First-principles data

Sn7Ge4Si (space group #156), neutral silicon-on-germanium antisite (site 1 of 4), 36-atom supercell, referenced to the pure elements
functional: r2SCAN
ΔE_f: 0.27 eV

BiAg4Sb3O4S4 (space group #107)
functional: SevenNet-l3i5+D3(BJ) (machine-learned potential)
max. Γ phonon freq. (computed cell): 467.5 cm-1

AlBN2 (space group #21), oxygen substituting for nitrogen (next to 4 B), +3% equibiaxial strain in (110) ∥ cubic {100}, replacing 1 in every 16
functional: HSE06
computed largest gap near E_F: 3.359 eV
computed HOMO-LUMO energy gap ΔE_HL: 0.000 eV

TaLa2NaO6 (space group #146), neutral lanthanum-site vacancy (site 1 of 2), 30-atom simulation cell
functional: vdW-DF-cx
net magnetic moment of the simulation cell (spin only): 3 Bohr magnetons